{"formula": "Mg3La4", "sg": "P2/m, #10", "case": "neutral point defect Vac_La (14-fold site), 28-atom cell, Mg-rich", "xc": "HSE06", "remark": "doubtful: it includes the strain energy of another functional's geometry", "defect formation enthalpy ΔH_f [eV]": 0.61}
{"formula": "Fe3Ga", "sg": "Pm-3n, #223", "case": "neutral point defect Fe_Ga, 32-atom cell, Ga-rich", "xc": "r²SCAN+rVV10", "defect formation enthalpy ΔH_f [eV]": 0.62}
{"formula": "La3Mo2WN6", "sg": "C2/m, #12", "xc": "HSE06", "calculated E_g [eV]": 0.00}
{"formula": "Sr3Mg3In8", "sg": "Immm, #71", "case": "point defect Y_Sr (17-fold site), 16.7% Y", "xc": "r²SCAN", "near-Fermi-level density of states (DOS, window half-width ≈ 0.4 eV) [states/eV per atom]": 0.344}
{"formula": "LaPS", "sg": "Pnma, #62", "case": "point defect Si_P, 1 in 8", "xc": "r²SCAN", "lattice parameter a [angstrom]": 5.762, "lattice parameter b [angstrom]": 5.648, "unit cell dimension c [angstrom]": 17.32, "average distance from the dopant site to its 2 nearest neighbors [angstrom]": 2.275, "relative variation of the volume per atom [%]": 0.537}
{"formula": "D024 TiPt3", "case": "point defect Cd_Pt (site 1 of 2), 1 in 24", "xc": "HSE06", "near-Fermi-level density of states (DOS, window half-width ≈ 0.4 eV) [states/eV per atom]": 0.333}
{"formula": "La3NiAlS7", "sg": "P63, #173", "case": "point defect As_S (site 3 of 3), 1 in 28", "xc": "vdW-DF2", "remark": "not the ground state; doubtful: the moment doesn't fit the electron count, so bands are partly filled on this k-mesh", "total spin magnetic moment of the cell [μB]": 8.042, "largest atomic spin magnetic moment [μB]": 1.195}
{"formula": "Sr3Pd3Si", "sg": "P-1, #2", "case": "neutral point defect Vac_Pd (next to 3 Si), 28-atom cell, from the pure elements", "xc": "vdW-DF3-opt1", "remark": "doubtful: it includes the strain energy of another functional's geometry", "defect formation enthalpy ΔH_f [eV]": 2.01}
{"formula": "PdNi3GeSi", "sg": "P3m1, #156", "case": "point defect Zn_Pd, 1 in 6", "xc": "GGA-PBEsol", "near-Fermi-level density of states (DOS, window half-width ≈ 0.4 eV) [states/eV per atom]": 0.489}
{"formula": "ZrFe4Si2", "sg": "P42/mnm", "xc": "MS-PBEl", "magnetic moment per atom [μB/atom]": 1.14}
{"formula": "Co2GaGe2", "sg": "P-3m1", "case": "neutral Co vacancy, 30-atom cell, from the pure elements", "xc": "HSE06", "remark": "doubtful: it includes the strain energy of another functional's geometry", "defect formation enthalpy ΔH_f [eV]": 0.15}
{"formula": "LiTlSSe", "sg": "C2, #5", "case": "point defect Te_S, 1 in 10", "xc": "HSE06", "calculated largest spacing between adjacent energy levels near the Fermi level [eV]": 1.672, "calculated energy gap between occupied and unoccupied states [eV]": 1.672}
{"formula": "GaAl3N2P2", "sg": "Cm", "case": "(010) surface, 6.9 Å film", "xc": "LDA", "calculated min. direct gap [eV]": 1.489}
{"formula": "Ca2IrAgC", "sg": "P4/mmm", "case": "Pt substituting for Ag, 1 in 6", "xc": "GGA-PBEsol", "near-Fermi-level density of states (DOS, window half-width ≈ 0.4 eV) [states/eV per atom]": 0.371}
{"formula": "Y4ZrN5", "sg": "I4/m, #87", "case": "neutral point defect Vac_Y, 30-atom cell", "xc": "MS-PBEl", "near-Fermi-level density of states (DOS, window half-width ≈ 0.4 eV) [states/eV per atom]": 0.022}
{"formula": "antiperovskite MgCo3C", "case": "point defect Pb_Mg, 1 in 8", "xc": "LDA", "spin polarisation near the Fermi level [%]": -15.78, "largest atomic spin magnetic moment [μB]": 0.236}
{"formula": "PtZn7", "sg": "Fm-3m", "case": "neutral Zn-on-Pt antisite, 32-atom cell, Zn-rich", "xc": "r²SCAN", "defect formation enthalpy ΔH_f [eV]": 0.44}
{"formula": "PbSnSSe", "sg": "P2/m, #10", "case": "neutral point defect Vac_Pb (next to 4 S and 2 Se), 32-atom cell, from the pure elements", "xc": "LAK", "remark": "doubtful: it includes the strain energy of another functional's geometry", "defect formation enthalpy ΔH_f [eV]": 0.97}
{"formula": "ScPt2Ga7", "sg": "Fmmm, #69", "xc": "MS-PBEl", "near-Fermi-level density of states (DOS, window half-width ≈ 0.4 eV) [states/eV per atom]": 0.269}
{"formula": "Mg2Sn5", "sg": "P4/mbm", "case": "(100) surface, 10.4 Å film", "xc": "WC", "remark": "doubtful: it includes the strain energy of another functional's geometry", "γ_surf [J/m²]": 0.53}
{"formula": "BeHg3S4(1 0 0) surface", "sg": "I-42m, #121", "case": "14.0 Å film", "xc": "r²SCAN+D3(BJ)", "CBM depth below vacuum [eV]": 5.67}
{"formula": "CaPtAl2", "case": "(11-20)-cut slab, about 9 Å thick (on the ordered crystal's own axes)", "xc": "HISS", "calculated E_g [eV]": 0.00}
{"formula": "InTe", "sg": "Fm-3m", "xc": "WC", "remark": "doubtful: the k-mesh, or the interpolation on it, may be too coarse", "near-Fermi-level density of states (DOS, window half-width ≈ 0.4 eV) [states/eV per atom]": 0.470}
{"formula": "CaSn2", "sg": "R-3m, #166", "xc": "HSE06", "single-crystal elastic constant C33 [GPa]": 55.08, "single-crystal elastic constant C44 [GPa]": 28.69, "Poisson's ratio (Voigt–Reuss–Hill average)": 0.251}
{"formula": "Cr3GaTiSe8", "sg": "R3m", "case": "neutral Ti-on-Cr antisite, 26-atom cell, from the pure elements", "xc": "MACE-MPA-0 (machine-learned potential)", "defect formation enthalpy ΔH_f [eV]": -1.63}
{"formula": "Ga7N3P4", "sg": "Cm, #8", "xc": "r²SCAN", "lattice parameter a [angstrom]": 6.197, "lattice parameter b [angstrom]": 10.73, "unit cell dimension c [angstrom]": 20.65}
{"formula": "wurtzite-stannite copper zinc germanium sulfide", "xc": "GGA-PBEsol", "median energy of optical transitions [eV]": 4.380}
{"formula": "Sr2AlBiO6", "sg": "P21/c, #14", "case": "point defect Ge_Al, 1 in 4", "xc": "r²SCAN+D3(BJ)-ATM", "substitutional energy [eV]": 3.54}
{"formula": "MgCoF5", "sg": "C2/c, #15", "xc": "r²SCAN+rVV10", "remark": "not the ground state", "largest atomic spin magnetic moment [μB]": 3.187}
{"formula": "MgRh2Al(1 1 0) surface", "sg": "P4/mmm, #123", "case": "8.5 Å film", "xc": "WC", "near-Fermi-level density of states (DOS, window half-width ≈ 0.2 eV) [states/eV per atom]": 0.541}
{"formula": "ordered Cs0.5Rb0.25K0.25CdP", "sg": "C2/m, #12", "xc": "r²SCAN", "E_form [eV/atom]": -0.45}
{"formula": "La5AgTe8", "sg": "I-4, #82", "case": "neutral point defect Vac_Te (site 1 of 2), 28-atom cell", "xc": "HSE06", "calculated largest spacing between adjacent energy levels near the Fermi level [eV]": 1.334, "calculated energy gap between occupied and unoccupied states [eV]": 0.000}